DFT results

According to r²SCAN, a neutral barium vacancy (V_Ba) in four-layer hexagonal barium ruthenate (2a position, fractional coordinates 0, 0, 0, barium-rich environment) has a unrelaxed formation energy of 6.89 eV and a change of net moment of 0.4 μB.

According to r2SCAN+rVV10, the (0001) surface of HgCdTeS [R3m] (ending in Te over Hg and, on the other side, ending in Cd over S) has a mean surface energy of 0.62 J/m² and a mean tensile surface stress averaged over directions of 0.2 N/m.

At the r²SCAN level, the (01-12) surface of AgCoS2 [R-3m] (ending in S over AgCo, from the bulk band edges) shows an electron affinity of 4.96 eV.

At the r2SCAN+rVV10 level, BiIn2S4 [P4/nnc] shows an energy above hull of 41 meV/atom, a cohesive energy of 3.50 eV/atom, a density of 4.98 g/cm³ and a formation energy with spin-orbit coupling of -0.593 eV/atom.